## Y5Cu2Au3Al15 [I4mm, No. 107]
r2SCAN results
CIELAB lightness L*: 81
a* value: 0.00
b* value: 1
chroma C*: 1

## Cs3BP2 [C2/c, No. 15]
r2SCAN+rVV10 results
valence-band separation Ev1 − Ev2: 0.00 eV